DFT results

compound; case; method; remark; result
dissociation of surface-bound SiIOC(CH3)(CHC(CH3)(O)) into surface-bound acetylacetonate (acac) and SiI on Ni/Si-terminated NiSi(010) (axes b < a < c); acac: acetylacetonate; optB88-vdW//rev-vdW-DF2; not checked against measurements; reaction energy with each species adsorbed separately -0.29 eV
hydroxylated bixbyite In2O3(111) (3.4 bridging OH nm⁻²); reaction OH* + phenol → OPh* + H2O (surface group's replacement), periodic surface cell, 1.78 nm²; ωB97M-V//r2SCAN+rVV10; "not checked against measurements; the product isn't quite the equation's"; "energy of the separated products relative to the separated reactants -0.63 eV; product-complex energy relative to the separated reactants (products adsorbed, not yet desorbed) -1.79 eV; product desorption energy 1.16 eV"
the reaction HCOOH* → COOH* + H* on Ru(0001) precovered with 9.8 O per nm²; 1.02 nm² cell; RPBE//rev-vdW-DF2; not checked against measurements; reaction energy with each species adsorbed separately 0.33 eV
SiH3I(ads) → SiH3(ads) + I(ads) on CoSi2(110) with mixed Co/Si termination; -; rev-vdW-DF2; not checked against measurements; reaction energy with each species adsorbed separately -0.43 eV
SiI3OCH(CH3)2* → CH3CH(CH3)O* + SiI3* on the Si/Ti-terminated C54-TiSi2(131) surface, indexed with a < b < c; -; RPBE//rev-vdW-DF2; "not checked against measurements; an adsorbate has partly split"; reaction energy with each species adsorbed separately -1.30 eV
reaction MoH2Cp2* → MoHCp2* + H* on Mo/Si-terminated tetragonal MoSi2(110); -; r2SCAN+rVV10//rev-vdW-DF2; this method puts whole depositions too far uphill; reaction energy with each species adsorbed separately 0.35 eV
bare In0.5Ga0.5As(110); "etch step *AsH2 + *AsH → *As + AsH3(g) (AsH3 forming from AsH2 and a neighbouring AsH; once the site has reacted with 3 HBr), 1.46 nm² cell"; HSE06-D3(BJ)//r2SCAN+rVV10; "not checked against measurements; the alloy is an ordered stand-in; the initial surface may have a lower form; the product's form varies between like surfaces"; "energy change on reaction to the separated products 2.20 eV; reaction energy to the pre-desorption adsorbed state 1.08 eV"
monoclinic HfO2(-111) with hydroxyl coverages of 2.3 OH/nm² (terminal) and 2.3 OH/nm² (bridging); "reaction O-H* + O-Hf(OtBu)3* → (O)2Hf(OtBu)2* + tBuOH (later ligand exchange; following O-H* + Hf(OtBu)4 → O-Hf(OtBu)3* + tBuOH; the grafted Hf is bonded to two O of the surface), periodic surface cell, 1.31 nm²"; r2SCAN+rVV10; "not checked against measurements; may be largely strain; other bonds change too"; "reaction energy including product desorption 2.16 eV; product desorption energy 0.91 eV"
CO* → C* + O* on Cl-precovered Mo(110) (8.9 Cl atoms/nm²); cell cross-section 1.12 nm^2; r2SCAN+rVV10//rev-vdW-DF2; "not checked against measurements; the surface itself rearranges; the layer rearranges into a higher form than its reference, and a lower one may exist"; reaction energy with each species adsorbed separately -1.63 eV
Nb(CH3)* → Nb* + CH3* (NbSi2(10-12), Si-terminated, precovered with 9.8 Si nm⁻²); cell cross-section 1.53 nm^2; optB88-vdW//rev-vdW-DF2; "this method puts whole depositions too far uphill; the surface itself rearranges"; reaction energy with each species adsorbed separately -0.76 eV
reaction Si3H8* + Cl* → SiH3SiH2SiH2* + HCl* on Si-terminated NiSi2(111) precovered with 8.7 Cl per nm²; cell cross-section 1.15 nm^2; optB88-vdW//rev-vdW-DF2; "not checked against measurements; the surface itself rearranges; the layer rearranges into a higher form than its reference, and a lower one may exist"; reaction energy with each species adsorbed separately 0.73 eV
the reaction HI* + O* → OH* + I* on Al/Cu-terminated η2-CuAl(001) (axes b < c < a); -; rev-vdW-DF2; not checked against measurements; reaction energy with each species adsorbed separately -1.68 eV
Langmuir–Hinshelwood step H2* + F* → HF* + H* on the (211) surface of Ir precovered with 14.6 F per nm²; cell cross-section 1.09 nm^2; RPBE//rev-vdW-DF2; "not checked against measurements; the layer rearranges into a higher form than its reference, and a lower one may exist; an adsorbed state may be short-lived; the layer rearranges into a lower form than its reference; the layer has a lower arrangement that the search missed"; reaction energy with each species adsorbed separately -1.80 eV
decomposition of surface-bound AlH(CH3)2Cl to surface-bound AlH(CH3)Cl and CH3 on aluminum-terminated Ni2Al3(10-11); -; rev-vdW-DF2; this method puts whole depositions too far uphill; reaction energy with each species adsorbed separately -0.55 eV
surface reaction C2H2(a) → CHC(a) + H(a) on the Si termination of HfSi(210) (unit cell axes b < c < a); -; rev-vdW-DF2; not checked against measurements; reaction energy with each species adsorbed separately 0.55 eV
LaAlO3 in the amorphous state; reaction Al-O + H2O → Al-OH + H-O of one molecule with one Al-O bond, minimum from a search over such bonds; PBE0-D3(BJ) on r2SCAN+rVV10 geometries; "the same calculation in r2SCAN+rVV10 missed its lab check on reaction energies; a learned potential made the glass; the search is unsure in glasses with a metal; the attacked bond doesn't fully break; the energy may include a settling of the glass"; reaction energy ΔE referenced to the isolated molecule and the bare glass, negative if favorable -1.66 eV